With RPBE on r2SCAN geometries, we obtain for Si_Ni in a-Ni50Ta50 (average over sites) (remark: not checked against measurements; a learned potential made the glass; only 2 sites gave a value; sites were chosen for an easy hop of the host's atom) a defect-pair binding energy with a neighbouring V_Ni (positive: attractive, negative: repulsive) of -0.04 eV and a ΔE‡ for the hop into a neighboring Ni vacancy of 1.29 eV. With r2SCAN+rVV10//rev-vdW-DF2, we obtain for the reaction SiH3Cl* → SiH3* + Cl* on Si-terminated MnP-type RhSi(011) (axes b < a < c) precovered with 4.4 CH2CHCH2 per nm² (1.58 nm² surface supercell) (remark: not checked against measurements; an adsorbed state may be short-lived; the layer rearranges into a higher form than its reference, and a lower one may exist) a reaction energy relative to isolated adsorbed species, without coadsorbate interactions of -0.54 eV. Calculations on the band of the Al-C stretch of CH3 bonded to Al (one mode per cell) at the reacting site before the step AlMe2* → AlMe* + Me* (earlier: AlMe3 monomer dissociates at its bond to Me) on bare Ru(0001) (1.0 nm² cell) with rev-vdW-DF2 (remark: not checked against measurements; one Me had left the Al atom beforehand, which the equation doesn't show; other bonds also changed, which the equation doesn't show) yield an out-of-plane IR intensity per cell of 28 km/mol. Calculations on gaseous Co(NH2)(chd) (name: amido(1,3-cyclohexadiene)cobalt) with binary-encounter-Bethe (BEB) theory on G0W0 levels//ωB97X-D3(BJ) (remark: not checked against measurements; a ground state's spin is unsure) yield a Maxwellian electron-impact ionization rate coefficient at Te = 2 eV of 1.1e-15 m³/s, a Maxwellian electron-impact ionization rate coefficient at Te = 3 eV of 6.6e-15 m³/s, a Maxwellian electron-impact ionization rate coefficient at Te = 5 eV of 3.4e-14 m³/s and a Maxwellian electron-impact ionization rate coefficient at Te = 10 eV of 1.6e-13 m³/s.